Computed values

[r²SCAN] DyCoIn5(100) surface (space group P4/mmm, No. 123), terminated by DyCoIn2 over 3 In and, on the other side, terminated by 3 In over DyCoIn2: γ_avg = 0.99 J/m^2, tensile surface stress averaged over both faces and all in-plane directions = 1.8 N/m
[r²SCAN] Sr6Pt(CN2)2N3(110) surface (space group P2_12_12, No. 18), terminated by 2 Sr over N, C, Sr, N, 2 N, N, Sr, C, N, 2 Sr, Sr, N, Sr, N and 2 N and, on the other side, terminated by Sr over N, Sr, N and N: γ_avg = 0.76 J/m^2, tensile surface stress averaged over both faces and all in-plane directions = 0.3 N/m
[r²SCAN] Y5Pt2Sb(110) surface (space group I4/mcm, No. 140), terminated by Y2Sb2 over 2 Y and, on the other side, terminated by 2 Y over Pt: γ_avg = 1.22 J/m^2, tensile surface stress averaged over both faces and all in-plane directions = 1.7 N/m
[r²SCAN] NiSi64(111) surface (space group P-43m, No. 215), terminated by 16 Si over 16 Si and Ni: γ_avg = 1.62 J/m^2, tensile surface stress averaged over both faces and all in-plane directions = 0.4 N/m
[r²SCAN] CaNi2Si(10-10) surface (space group P6_3/mmc, No. 194), terminated by 2 Si over CaNi2 and, on the other side, terminated by CaNi2 over CaNi2: γ_avg = 1.78 J/m^2, tensile surface stress averaged over both faces and all in-plane directions = -0.1 N/m
[r2SCAN+U] Ti15TaO32 (space group P-4m2), (001) surface, ending in 4 O over 4 Ti, 4 O, 4 O and Ti3Ta and, on the other side, ending in 4 O over 4 Ti, 4 O, 4 O, 4 Ti, 4 O, 4 O and Ti3Ta: γ_avg = 1.28 J/m^2, tensile surface stress averaged over both faces and all in-plane directions = 2.5 N/m
[r²SCAN] RbOs2O6 (space group Fd-3m), (111) surface, ending in 3 O over Rb and, on the other side, ending in 3 O over 3 Os: γ_avg = 0.90 J/m^2, tensile surface stress averaged over both faces and all in-plane directions = -0.4 N/m
[r2SCAN+U] Sr2CoWO6 (space group P21/c), (001) surface, ending in O over 2 Sr and, on the other side, ending in 2 O over CoW: γ_avg = 1.28 J/m^2, energy of occupied surface states above the valence band maximum = 0.38 eV, tensile surface stress averaged over both faces and all in-plane directions = 1.8 N/m
[r²SCAN] Hf2RhAl3(01-12) surface (space group R-3m, No. 166), terminated by a half layer of Hf over 2 Al and, on the other side, terminated by a half layer of Hf over RhAl: γ_avg = 2.10 J/m^2, tensile surface stress averaged over both faces and all in-plane directions = 1.4 N/m
[r²SCAN] LaNiPdSi2(001) surface (space group I-4m2, No. 119), terminated by La over Si and, on the other side, terminated by Si over NiPd: γ_avg = 1.49 J/m^2, tensile surface stress averaged over both faces and all in-plane directions = 0.8 N/m
[r²SCAN] La9AlSn2(001) surface (space group P4/mmm, No. 123), terminated by 2 La over LaAl and, on the other side, terminated by LaSn over 2 La and LaSn: γ_avg = 0.77 J/m^2, tensile surface stress averaged over both faces and all in-plane directions = 1.4 N/m
[r²SCAN] NiTa3S6(0001) surface (space group P6_322, No. 182), terminated by Ni over 3 S and, on the other side, terminated by 3 S over 3 Ta: γ_avg = 0.56 J/m^2, tensile surface stress averaged over both faces and all in-plane directions = -0.3 N/m
[r2SCAN+U] MgZnMnF6(10-11) surface (space group P-31c, No. 163), terminated by F over Zn and F and, on the other side, terminated by F over F, Mn and Zn: γ_avg = 0.71 J/m^2, energy of occupied surface states above the valence band maximum = 0.33 eV, tensile surface stress averaged over both faces and all in-plane directions = 0.1 N/m
[r²SCAN] WN (space group Pm-3m), (100) surface, ending in W2N over WN2 and, on the other side, ending in WN2 over W2N: γ_avg = 2.21 J/m^2, tensile surface stress averaged over both faces and all in-plane directions = 4.6 N/m
[r²SCAN] TaMn2(0001) surface (space group P6_3/mmc, No. 194), terminated by Ta over Mn and, on the other side, terminated by 3 Mn over Ta: γ_avg = 2.84 J/m^2, tensile surface stress averaged over both faces and all in-plane directions = 1.3 N/m
[r²SCAN] CaV3Sb4(111) surface (space group Fmmm, No. 69), terminated by VSb over Sb and, on the other side, terminated by Sb over V and Sb: γ_avg = 0.86 J/m^2, tensile surface stress averaged over both faces and all in-plane directions = 0.4 N/m
[r²SCAN] Ca2AgSi3(010) surface (space group Fmmm, No. 69), terminated by AgSi3 over 2 Ca and, on the other side, terminated by 2 Ca over AgSi3: γ_avg = 1.21 J/m^2, tensile surface stress averaged over both faces and all in-plane directions = 0.0 N/m
[r²SCAN] BaCuSn2(010) surface (space group Cmcm, No. 63), terminated by a half layer of Ba over Cu and, on the other side, terminated by a half layer of Ba over Sn: γ_avg = 0.84 J/m^2, tensile surface stress averaged over both faces and all in-plane directions = 0.1 N/m
[r2SCAN+rVV10] Ba2SrSnSe4(10-1) surface (space group P2/m, No. 10), terminated by Se over BaSr and, on the other side, terminated by BaSnSe2 over Se: γ_avg = 0.41 J/m^2, energy of occupied surface states above the valence band maximum = 0.31 eV, tensile surface stress averaged over both faces and all in-plane directions = 0.6 N/m
[r²SCAN] Ge7Si25 (space group P1), (001) surface, ending in Ge3Si over 4 Si and, on the other side, ending in GeSi3 over GeSi3 and 4 Si: γ_avg = 1.56 J/m^2, tensile surface stress averaged over both faces and all in-plane directions = 0.8 N/m
[r²SCAN] LuYO3(11-1) surface (space group C2, No. 5), terminated by Lu2YO3 over LuO3 and, on the other side, terminated by O over YO, O and 2 Y: γ_avg = 1.41 J/m^2, energy of occupied surface states above the valence band maximum = 0.32 eV, offset of the empty surface band minimum below the bulk CBM = 0.75 eV, tensile surface stress averaged over both faces and all in-plane directions = 0.4 N/m
[r²SCAN] CaNiAs (space group P-6m2), (0001) surface, ending in Ca over NiAs and, on the other side, ending in NiAs over Ca: γ_avg = 1.37 J/m^2, tensile surface stress averaged over both faces and all in-plane directions = -0.2 N/m
[r²SCAN] Y2Co2In(001) surface (space group Cmmm, No. 65), terminated by 2 Y over Co2In and, on the other side, terminated by Co2In over 2 Y: γ_avg = 1.48 J/m^2, tensile surface stress averaged over both faces and all in-plane directions = 0.4 N/m
[r²SCAN] Fe2Co3Ge(10-10) surface (space group P-3m1, No. 164), terminated by CoGe over FeCo and, on the other side, terminated by FeCo over FeCo: γ_avg = 2.43 J/m^2, tensile surface stress averaged over both faces and all in-plane directions = 3.0 N/m
[r²SCAN] NaAg2 (space group Fd-3m), (100) surface, ending in Na over 2 Ag and, on the other side, ending in 2 Ag over Na: γ_avg = 0.70 J/m^2, tensile surface stress averaged over both faces and all in-plane directions = 0.5 N/m
[r²SCAN] NdIrSi (space group P213), (111) surface, ending in Nd over Si and, on the other side, ending in Ir over 3 Si: γ_avg = 1.69 J/m^2, tensile surface stress averaged over both faces and all in-plane directions = 1.2 N/m
[r²SCAN] CeCr4Al8(101) surface (space group I4/mmm, No. 139), terminated by a half layer of Al over Al and Cr2Al2 and, on the other side, terminated by a half layer of Al over CeCr2Al2: γ_avg = 1.56 J/m^2, tensile surface stress averaged over both faces and all in-plane directions = 0.3 N/m
[r²SCAN] Ba3Pt2O7(110) surface (space group Cc, No. 9), terminated by O (out of 4 O) over O and, on the other side, terminated by 3 O (out of 4 O) over Pt: γ_avg = 1.03 J/m^2, tensile surface stress averaged over both faces and all in-plane directions = -1.1 N/m
[r2SCAN+U] Y2MgVO6(001) surface (space group P2_1/c, No. 14), terminated by Y2O2 over 2 O and, on the other side, terminated by 2 O over MgV: γ_avg = 1.57 J/m^2, energy of occupied surface states above the valence band maximum = 0.54 eV, tensile surface stress averaged over both faces and all in-plane directions = 0.9 N/m
[r²SCAN] A15 Mo3Ga(110) surface, terminated by Ga over Mo and, on the other side, terminated by Mo over Mo and Mo: γ_avg = 2.86 J/m^2, tensile surface stress averaged over both faces and all in-plane directions = 3.7 N/m
[r²SCAN] Sc7BCl12(10-10) surface (space group R3, No. 146), terminated by Cl over Cl, Cl, Sc (out of ScCl), Cl, Sc, Cl, ScCl and ScB and, on the other side, terminated by Cl over Cl, Cl (out of ScCl), Sc, Cl, Sc, Cl, ScCl and ScB: γ_avg = 0.23 J/m^2, tensile surface stress averaged over both faces and all in-plane directions = 0.0 N/m
[r²SCAN] Hf5B6(001) surface (space group Cmmm, No. 65), terminated by Hf3B2 over Hf2B4 and, on the other side, terminated by Hf2B4 over Hf3B2: γ_avg = 3.27 J/m^2, tensile surface stress averaged over both faces and all in-plane directions = 2.6 N/m